Calculated properties

Formula, Case, Method, Remark, Difference in gas-referenced transition-state energy between the covered and clean surfaces (covered − clean) [eV]
the reaction RuCp2* + O* → Ru(cyclo[CCHCHCHCH])(Cp)* + OH* on Ru(10-15) precovered with 8.9 O per nm², 1.69 nm² cell, r2SCAN+rVV10//rev-vdW-DF2, "the same calculation in rev-vdW-DF2 missed its lab check on clean surfaces' barriers; the layer has a lower arrangement that the search missed; the barrier may be far too high, as the path may not begin at the reactant's lowest pose; the layer rearranges into a higher form than its reference, and a lower one may exist; the search may have missed a lower arrangement of the layer; the clean surface's cell may differ in width", 2.79
reaction Mo(CH2CHCH2)Cp(CO)2* + O* → Mo(CH2CHCH2)(CO)2* + cyclo[CH(O)CHCHCHCH]* on Mo(110) precovered with 9.1 O per nm², 1.75 nm² cell, rev-vdW-DF2, "this method missed its lab check on clean surfaces' barriers; the layer rearranges into a higher form than its reference, and a lower one may exist; the clean surface's value is doubtful; the barrier may be too low, as DFT didn't follow the whole path; only an estimate, as no saddle converged; the clean surface's cell may differ in width; it binds differently on the clean surface", 2.45
O₂_ad → 2 O_ad on Ir(211) with a preadsorbed O layer of 9.1 atoms nm⁻², 1.09 nm² cell, optB88-vdW//rev-vdW-DF2, "the same calculation in rev-vdW-DF2 missed its lab check on clean surfaces' barriers; the layer has a lower arrangement that the search missed; the layer rearranges into a higher form than its reference, and a lower one may exist; the search may have missed a lower arrangement of the layer", 1.69
elementary step Rh(CH₂CHCH₂)(CO)₂* → Rh(CO)₂* + CH₂CHCH₂* on Rh(211) at an O precoverage of 7.5 nm⁻², 1.07 nm² cell, RPBE//rev-vdW-DF2, "the layer rearranges into a higher form than its reference, and a lower one may exist; it binds differently on the clean surface; the clean surface's value is doubtful; the top lies below the separated reactants or products", 2.22